Formula; Symmetry; System; Method; Remark; Result
HF2⁻-mediated Ge–Si bond scission in the SiGe model cluster GeH2(SiH3)-SiH3 in water; -; 1 M etchant, no further explicit water, direct path not via an adduct; PBE0-D3(BJ)/SMD//B3LYP-D4; "this method missed its lab check; the change with temperature is unreliable; with so few waters the barrier may be far off; ωB97M-V's barriers for Ge and SiGe are far above those from measured etch rates"; log10(k_Eyring/s⁻¹) per bond at 80 °C with 1 mol/L etchant -9.6
amorphous Ga-Zn oxide (Ga:Zn = 2:1); -; O atom (bonded to 2 Ga and 1 Zn at 1.86 to 1.99 Å), defect-free, quenched sample 5; LAK on r²SCAN geometries; "such values missed their lab check; a learned potential made the glass"; oxygen-17 quadrupolar coupling C_Q 3.21 MHz
4H-SiC; P63mc; interstitial Rh, 4H polytype, charge 0, spin 1/2, about C1 symmetry, nucleus: Si with 3 C at 1.84 to 1.99 Å and 1 Rh at 2.14 Å, 2.66 Å from the atom with the most spin; r²SCAN on HSE06 geometries; the isotropic part lacks core polarization; "isotropic HFCC of ²⁹Si -31.7 MHz; anisotropic ²⁹Si hyperfine constant b (A∥ = a + 2b) -4.89 MHz"
baddeleyite-type HfO2; -; S_{O}-W_{Hf} complex, charge state 0, S = 1, O site with 3 Hf neighbors at 2.08 Å on average, approximate C1 symmetry; DD-PBE0 on HSE06 geometries; -; "spin population summed over all Hf atoms 0.08 electrons; spin population summed over all O atoms 0.39 electrons; spin population summed over all S atoms 0.06 electrons; spin population summed over all W atoms 1.47 electrons"
interstitial Si in amorphous Ni50Ta50; -; initially placed in the largest voids and relaxed, averaged over sites; RPBE on r²SCAN geometries; "the same calculation in r2SCAN missed its lab check; a learned potential made the glass; other atoms move most in some hops; single hops understate the barrier to diffusion"; E_m of the easiest single hop 1.03 eV
clean θ-phase TaN(0001) surface with tantalum termination; -; etch step SF6(g) → 3 F (each on 1 Ta) + SF3 (near the surface, with no covalent bond to it), where the SF3 is held as a cation (SF6 breaking its S-F bond), A = 0.89 nm² per surface cell; rev-vdW-DF2//r²SCAN+rVV10; "not checked against measurements; its electronic state is in doubt; the surface is metastable, as it has a lower form"; "activation energy E_a, referenced to the adsorbed state -0.02 eV; relative energy of the transition state, with the separated reactants as zero -0.19 eV; energy barrier for the back reaction 5.13 eV; maximum energy climb along the reaction path, from any state to a later one 0.00 eV"
Al(CH3)2 adsorbed on the F-precovered (11.9 nm⁻²), Al/Rh-terminated RhAl(110) surface; -; lateral cell area: 1.01 nm²; r²SCAN+rVV10//rev-vdW-DF2; "the same calculation in rev-vdW-DF2 missed its lab check on clean surfaces; the surface itself rearranges; the layer rearranges into a lower form than its reference; an adsorbed state may be short-lived; the layer has a lower arrangement that the search missed; may include a further rebuilding of the surface"; E_f [reference phases: Al(s), CH4(g), H2(g)] -1.46 eV
amorphous Ga-Zn mixed oxide with a molar Ga-to-Zn ratio of 5:1; -; "O atom (bonded to 2 Ga and 1 Zn; 3.60 Å from the defect) at interstitial H (charge +1; as a hydroxyl; nearest metals Ga at 2.4 Å, Ga at 2.4 Å, Ga at 2.8 Å, Ga at 3.0 Å and Ga at 3.1 Å)"; LAK on r²SCAN geometries; "such values missed their lab check; a learned potential made the glass"; oxygen-17 quadrupolar coupling C_Q 5.63 MHz
molybdenum phosphide (MoP); P-6m2; Au_{Mo}; r²SCAN; -; "net Bader charge of gold -0.12 e; atomic magnetic moment of gold 0 Bohr magnetons; trace of the relaxation volume tensor 6.4 Å3; shortest Au-P interatomic distance 2.54 Å; shortest Au-Mo interatomic distance 3.20 Å"
an O vacancy with added Cl near the interface of amorphous HfO2 on amorphous SiO2; -; 2.7 Å into the amorphous HfO2 from interface 1; HSE; "one site in one model; this method missed its lab check"; isotropic hyperfine coupling constant A_iso of the 177Hf nucleus with the most spin density, charge state -2 120.2 MHz
zb-Al0.67Sc0.33N:Zn,Si with Zn on 4.17% and Si on 4.17% of cation sites; -; cell and ions relaxed to zero stress, single Al28Sc16Si2Zn2N48 SQS cell; GGA-PBEsol; not checked against measurements; energy referenced to the wurtzite polymorph 86.6 meV per formula unit
O migration along the Σ9 (114)[1-10] symmetrical tilt grain boundary in fcc Au; -; -; RPBE; the same calculation in r2SCAN missed its lab check; "activation energy for migration of interstitial O along [1-10] 0.24 eV; activation energy for migration of interstitial O along [22-1] 0.69 eV"
reaction IrCl(CO)3* → IrCl(CO)2* + CO* on Si-terminated IrSi(011) (axes b < a < c) precovered with 3.8 N(CH3)2 per nm²; -; lateral cell area: 1.57 nm²; optB88-vdW//rev-vdW-DF2; "the same calculation in rev-vdW-DF2 missed its lab check on clean surfaces' barriers; it may split as it lands; the saddle has no imaginary mode on a rigid slab; the top lies below the separated reactants or products"; forward activation barrier from the adsorbed reactant -0.01 eV
titanium silicide (TiSi2); Fddd; randomly placed Mg atoms on Ti sites, 9% of Ti sites, equivalent to 2.9 per 100 total lattice sites; r²SCAN on PBEsol geometries; -; "approximate Ti share of the projected DOS at the Fermi level 78 %; approximate Si share of the projected DOS at the Fermi level 21 %; approximate Mg share of the projected DOS at the Fermi level 0.0 %"
hafnium zirconium oxide (HfZrO4); Pc; Si_{Hf}-Si_{Hf} complex, polar orthorhombic phase, Hf and Zr in alternate (001) planes, charge -1, spin 1/2, about C1 symmetry, nucleus: Si with 5 O at 1.71 to 1.83 Å, part of the defect, 6.45 Å from the atom with the most spin; HSE; "this charge is never the stable one; the isotropic part lacks core polarization"; "smallest-magnitude principal value of the ²⁹Si hyperfine tensor 0.09 MHz; intermediate-magnitude principal value of the ²⁹Si hyperfine tensor 0.11 MHz; largest-magnitude principal component of A(²⁹Si) -0.25 MHz"
Ir35Ti65 (amorphous); -; structure obtained by quenching the liquid; GGA-PBEsol; a learned potential made the glass; DOS at E_F 1.1 states/(eV atom)
a single Fe adatom at a B step (with a triangular microfacet) of Ag(111); -; -; transition-state theory on r²SCAN+rVV10; "this method missed its lab check on barriers; the prefactor is assumed, and may be tenfold off; only a scale, as the barrier is under 3 kT"; "per-path rate constant for interlayer exchange down the step at 250 °C 2.3e+11 s⁻¹; per-path rate constant for interlayer exchange down the step at 400 °C 3.8e+11 s⁻¹"
hydroxylated α-Al2O3(0001), with 15.3 bridging OH per nm²; -; reaction O-H* + SiH2(NMe2)2 → O-SiH2(NMe2)* + HNMe2 (first ligand exchange), lateral cell size 1.37 nm²; rev-vdW-DF2//r²SCAN+rVV10; not checked against measurements; "pre-reaction adsorption energy (negative = energetically favorable) -0.63 eV; energy of the separated products relative to the separated reactants -0.52 eV; energy of reaction ΔE_r at the most favourable site studied (reactants and products both separated) -0.91 eV; ΔE_rxn from separated reactants to products still adsorbed on the surface -1.17 eV; desorption energy of the gaseous byproduct 0.65 eV"
clean (110) surface of molybdenum; -; band of the antisymmetric C-H stretch of CH3 bonded to N (2 modes per cell) at the reacting site before the step NMe2* + H* → HNMe2 (earlier: HNMe2 dissociates at a bond to H), A_cell = 1.1 nm²; r²SCAN+rVV10; not checked against measurements; infrared band strength per cell for out-of-plane polarisation 1.1 km/mol
amorphous InGaZnO4 surface with 6.9 OH groups per nm²; -; "band of the scissor of SiH2 bonded to two O (mixed with the bend of OH bonded to Ga and In; one mode per cell) at the reacting site after the step O-SiH2(NEt2)* + H2O → O-SiH2(OH)* + HNEt2 (earlier: SiH2(NEt2)2 binds at O-H and loses NEt2 as HNEt2), A_cell = 1.2 nm²"; r²SCAN+rVV10; "not checked against measurements; one small patch, and a learned potential made the glass; the product may have lower forms"; infrared band strength per cell for out-of-plane polarisation 9.3 km/mol
CF3CHO* → CF3CO* + H* on Rh(100); -; -; r²SCAN+rVV10//rev-vdW-DF2; not checked against measurements; reaction energy at infinite separation of the adsorbed species -0.72 eV
bixbyite Y2O3; -; Sc_{Y}, Y site, CN = 6 (O), d_avg = 2.28 Å, M = 1 μB (q = +1), 0 μB (q = 0); HSE; "from an extrapolated curve; such values missed their lab check"; "E_rel (q = +1, from the q = 0 geometry) 1.00 eV; electron–phonon coupling strength (Huang–Rhys factor) in charge state +1, from the geometry of charge state 0 28"
the reaction 5 Ti(C6H6)2(g) + 6 SiH3Cl(g) → Ti5Si3(s) + 10 C6H6(g) + 3 SiH2Cl2(g) + 6 H2(g); -; -; rev-vdW-DF2; this method missed its lab check, putting depositions too far uphill; "ΔE_elec of reaction -6.47 eV; reaction free energy at 200 °C with each gas at 1 bar -11.12 eV; reaction free energy at 300 °C with each gas at 1 bar -12.06 eV; reaction free energy at 400 °C with each gas at 1 bar -13.01 eV"
thermal atomic layer deposition of nickel on Ni(111) from bis(cyclopentadienyl)nickel and then NH3; -; doses: 10 Pa for 2 s then 100 Pa for 10 s, with 5 s purges; a mean-field microkinetic model on optB88-vdW//rev-vdW-DF2 (worse than guessing on published processes); "this model missed its lab check; the model has no sink for the precursor's carbon, so any that stays limits growth; saturation is unsure, as dense layers rebuild the surface; no growth of Ni, with solid C favoured; that may be false, as this functional puts deposition too far uphill"; "net per-cycle Ni growth at 100 °C 0.00 atoms/nm²; net per-cycle Ni growth at 200 °C 0.00 atoms/nm²; net per-cycle Ni growth at 300 °C 0.00 atoms/nm²"